compound & space group & functional & spectral position of the reflectivity minimum [nm] & reflectance at the dip [%] \\
\hline
La4RhIrAu2 & P2/m & r²SCAN & 430 & 41 \\